r2SCAN run on Sr₂CrN₃ in P1̄ finished: max. phonon frequency = 899 cm^-1, frequency of the highest longitudinal optical (LO) mode at the Γ point = 898 cm^-1, phonon band centre = 342 cm^-1, θ_D (from mean phonon frequency) = 656 K, maximum phonon gap = 129 cm^-1, energy of zero-point lattice vibrations = 63.6 meV per atom
r2SCAN run on Ca₂Nb₂O₇ in P1̄, at a temperature of 300 K finished: κ_L along a = 2.6 W m⁻¹ K⁻¹, lattice contribution to the b-axis thermal conductivity = 2.4 W m⁻¹ K⁻¹, lattice part of the thermal conductivity along c = 2.6 W m⁻¹ K⁻¹
r2SCAN+SOC run on BiAlAsO₆ in P3̄1c, hole transport (remark: The undoped crystal's own electrons and holes change the coefficient by 10 μV/K or more up to 10²¹ per cm³ at 300 K, up to 10²¹ at 600 K and up to 10²¹ at 900 K, and the second set's often at heavier doping and lower temperature too. Those values hang on the overlap, and on giving electrons and holes the same relaxation time. r2SCAN can close a real gap. HSE06 gives these bands no gap) finished: Seebeck coefficient (1e+18 cm⁻³ doping, 600 K) = 6 uV/K, Seebeck coefficient (1e+19 cm⁻³ doping, 600 K) = 7 uV/K, Seebeck coefficient (1e+20 cm⁻³ doping, 600 K) = 8 uV/K, Seebeck coefficient (1e+21 cm⁻³ doping, 600 K) = 20 uV/K
r2SCAN run on YAu₂ in I4/mmm finished: max. phonon frequency = 192 cm^-1, phonon band centre = 99 cm^-1, θ_D (from mean phonon frequency) = 191 K, maximum phonon gap = 21 cm^-1, energy of zero-point lattice vibrations = 18.5 meV per atom, isochoric specific heat capacity (298 K) = 0.151 kJ/(kg K)